* Cu$_2$LuMg (P4/mmm, #123): MACE-MPA-0 (machine-learned potential) compression modulus 63 GPa
* vacancy-ordered double perovskite cesium hexabromoplatinate: GGA-PBEsol compression modulus 11 GPa
* Co$_6$NbTi (Fm-3m, #225): r²SCAN compression modulus 247 GPa
* Ag$_8$Fe (I4/mmm, #139): EAM (force field) compression modulus 116 GPa
* V$_2$Ta$_2$Si$_4$As$_3$P (I4mm, #107): GGA-PBEsol compression modulus 171 GPa
* Zn$_3$SeTe$_2$ (I-4m2, #119): GGA-PBEsol compression modulus 55 GPa
* CuMnSc$_2$Ge$_4$ (Amm2, #38): SevenNet-l3i5 (machine-learned potential) compression modulus 89 GPa
* Ga$_4$Zn$_3$PtSr$_2$ (P-4m2, #115): GGA-PBEsol compression modulus 67 GPa
* CuSnBi (R-3m): rVV10 compression modulus 54 GPa
* CuIr$_3$Hf$_2$Si$_4$ (P-4m2, #115): GGA-PBEsol compression modulus 205 GPa
* PtCo$_2$Fe$_9$ (P4/mmm, #123): EAM (force field) compression modulus 198 GPa
* AlNi$_2$Cd (P4/mmm, #123): SevenNet-l3i5 (machine-learned potential) compression modulus 130 GPa